First-principles data

r²SCAN run on Fe1 Li2 O3 [C2] finished: calculated band gap = 0.5 eV
DD-r2SCANH with spin-orbit coupling run on potassium metaplumbate [P6₃/mcm] finished: calculated band gap = 3.3 eV
GGA-PBE run on As1 Ba1 [Pnma] finished: calculated band gap = 0.4 eV
HSE run on Au2 Hg1 S2 [P2₁] finished: calculated band gap = 1.9 eV